Simulation summary

Calculations on IrCoNb2Si2 (space group P-4m2, tetragonal) (1/1 superlattice) with r2SCAN yield a ΔHf of -0.73 eV atom⁻¹.